r2SCAN run on Au₁₂AgZn₃ in P4/mmm finished: density of states within about 0.4 eV of the Fermi level = 0.276 states/eV per atom
PBEsol run on Ca2Cu4ZnGe3 in P-4m2, neutral Cu vacancy (site 2 of 3), 30-atom cell finished: density of states within about 0.4 eV of the Fermi level = 0.421 states/eV per atom
LDA run on SrRhGa₃ in I4mm, neutral missing Rh atom (VRh), calculated in a cell of 25 atoms finished: density of states within about 0.4 eV of the Fermi level = 0.529 states/eV per atom
r2SCAN run on PtBiSe in P2₁3, W replacing Bi (WBi), on 1 of 8 sublattice sites finished: density of states within about 0.4 eV of the Fermi level = 0.415 states/eV per atom
PBEsol run on Rh₂ZnIn₅ in P4₂/m finished: density of states within about 0.4 eV of the Fermi level = 0.330 states/eV per atom
HSE06 run on Sr2Pt4Zn3Ga in C222, Au substituting for Zn (4-fold site), 1 in 9 finished: density of states within about 0.4 eV of the Fermi level = 0.265 states/eV per atom
HSE06 run on Nb₂In in P2₁/m (remark: doubtful: the average over energy may be far from the value at the Fermi level itself, and can even change the other way) finished: density of states within about 0.4 eV of the Fermi level = 0.488 states/eV per atom
rev-vdW-DF2 run on Hf₄AlC₃ in P6₃/mmc, N replacing C (NC) (site 1 of 2), 16.7% N-doped finished: density of states within about 0.4 eV of the Fermi level = 0.284 states/eV per atom
N12 run on Ti2NbB4 in Immm finished: density of states within about 0.4 eV of the Fermi level = 0.345 states/eV per atom
r2SCAN+SOC run on Y₂Co₄GaGe₃ in C222, Sn replacing Ge (SnGe) (4-fold site), on 1 of 9 sublattice sites finished: density of states within about 0.4 eV of the Fermi level = 0.739 states/eV per atom
MS-PBEl run on ordered Ta₀.₅Nb₀.₅C in R3m finished: density of states within about 0.4 eV of the Fermi level = 0.335 states/eV per atom
r2SCAN run on Ag₇Al₃ in P1̄ finished: density of states within about 0.4 eV of the Fermi level = 0.252 states/eV per atom
PBEsol run on B2 PdAl finished: density of states within about 0.4 eV of the Fermi level = 0.321 states/eV per atom
rVV10 run on TaSn3S4Se4 in Pm, Cl substituting for Se (site 1 of 3), 1 in 8 finished: density of states within about 0.4 eV of the Fermi level = 0.293 states/eV per atom
HSE06 run on LaPdSn in P31m, neutral missing Pd atom (VPd) (next to 3 La and 6 Sn), calculated in a cell of 27 atoms finished: density of states within about 0.4 eV of the Fermi level = 0.351 states/eV per atom
r2SCAN run on BaPd₂P in I4₁/amd, Ag replacing Pd (AgPd), on 1 of 16 sublattice sites finished: density of states within about 0.4 eV of the Fermi level = 0.307 states/eV per atom